First-principles data

At the r2SCAN+rVV10 and r2SCAN level, NH4NaPO3F·H2O (Pc, No. 7) shows a frequency of the strongest IR mode of 3077 1/cm, a band strength A of the most intense IR absorption of 1173 km/mol, a total integrated IR intensity of 10144 km/mol and a maximum polar-mode LO frequency ω_LO of 3613 1/cm.
According to r2SCAN+rVV10 and r2SCAN, BiMg2BaSb (P3m1, No. 156) has a frequency of the strongest IR mode of 202 1/cm, a band strength A of the most intense IR absorption of 722 km/mol, a total integrated IR intensity of 1239 km/mol and a maximum polar-mode LO frequency ω_LO of 256 1/cm.